First-principles data

Mn2AuZn (P4/mmm, tetragonal)
functional: r2SCAN
remark: doubtful: it includes the strain energy of another functional's geometry
formation energy: -0.22 eV/atom